NbPd4Cu2 in P1 was studied in r2SCAN meta-GGA, where its Nb 4d orbital occupancy per atom equals 4.1, its occupied Nb 4d band centre relative to EF equals -3.34 eV, its Pd 4d orbital occupancy per atom equals 9.3, its occupied Pd 4d band centre relative to EF equals -3.44 eV, its Cu 3d orbital occupancy per atom equals 9.7 and its occupied Cu 3d band centre relative to EF equals -2.83 eV.
Within r2SCAN+U, Sr2MnSnO6 in Fm-3m is found to have an O 2p orbital occupancy per atom of 5.2 and a DOS-weighted average of E − E_VBM over occupied O 2p states of -2.24 eV.
Within r2SCAN+rVV10, Ca(SH)Cl in C2/m is found to have a H 1s orbital occupancy per atom of 0.6, a DOS-weighted average of E − E_VBM over occupied H 1s states of -5.83 eV, a S 3p orbital occupancy per atom of 5.0, a DOS-weighted average of E − E_VBM over occupied S 3p states of -1.55 eV, a Cl 3p orbital occupancy per atom of 5.8 and a DOS-weighted average of E − E_VBM over occupied Cl 3p states of -2.48 eV.
Within r2SCAN meta-GGA, Mo2GaB in P63/mmc is found to have a B 2p orbital occupancy per atom of 2.3 and an occupied B 2p band centre relative to EF of -4.03 eV.
Within r2SCAN+rVV10, Sr2Te2S5 in #2 is found to have a Te 5s orbital occupancy per atom of 1.8, a DOS-weighted average of E − E_VBM over occupied Te 5s states of -11.94 eV, a Te 5p orbital occupancy per atom of 3.5, a S 3p orbital occupancy per atom of 4.8 and a DOS-weighted average of E − E_VBM over occupied S 3p states of -2.75 eV.
Ag5BiF8 in I-4m2 was studied in r2SCAN meta-GGA, where its F 2p orbital occupancy per atom equals 5.7 and its DOS-weighted average of E − E_VBM over occupied F 2p states equals -3.83 eV.
Within r2SCAN meta-GGA, NiPd6Zn in #123 is found to have a Ni 3d orbital occupancy per atom of 8.7, an occupied Ni 3d band centre relative to EF of -2.04 eV, a Pd 4d orbital occupancy per atom of 9.4, an occupied Pd 4d band centre relative to EF of -2.77 eV, a Zn 3d orbital occupancy per atom of 10 and an occupied Zn 3d band centre relative to EF of -7.06 eV.
Cs2TeAt6 in #225 was studied in r2SCAN+rVV10, where its Cs 5p orbital occupancy per atom equals 6.0, its DOS-weighted average of E − E_VBM over occupied Cs 5p states equals -7.91 eV, its Te 5s orbital occupancy per atom equals 2.0, its DOS-weighted average of E − E_VBM over occupied Te 5s states equals -11.37 eV, its Te 5p orbital occupancy per atom equals 3.4 and its DOS-weighted average of E − E_VBM over occupied Te 5p states equals -4.19 eV.